Computed values

| crystal | space group | system | theory | result |
|---|---|---|---|---|
| Ir4Be3Si | I4/mmm | partner: Cu(001) | DFT (r2SCAN) | W_adh with Cu(001) (DFT, r²SCAN) 2.87 J m⁻²; r2SCAN wetting ratio with Cu(001) 0.82; r²SCAN-calculated excess energy per unit area of the interface with Cu(001) 1.54 J m⁻² |
| Ti2Ni8IrPtAl4 | Cmm2 | - | DFT (r2SCAN) | W_adh with Cu(001) (DFT, r²SCAN) 2.95 J m⁻²; r2SCAN wetting ratio with Cu(001) 0.85 |
| Ta2N3F | Amm2 | partner: Cu(001) | DFT (r2SCAN) | W_adh with Cu(001) (DFT, r²SCAN) 0.11 J m⁻²; r2SCAN wetting ratio with Cu(001) 0.03; r²SCAN-calculated excess energy per unit area of the interface with Cu(001) 1.93 J m⁻² |
| TiO2(B) | - | partner: Cu(001) | DFT (r2SCAN) | W_adh with Cu(001) (DFT, r²SCAN) 0.43 J m⁻²; r2SCAN wetting ratio with Cu(001) 0.12; r²SCAN-calculated excess energy per unit area of the interface with Cu(001) 1.94 J m⁻² |
| LaRuGeF | P4/nmm | partner: Cu(001), face: (0 0 1) | DFT (r2SCAN) | W_adh with Cu(001) (DFT, r²SCAN) 1.40 J m⁻² |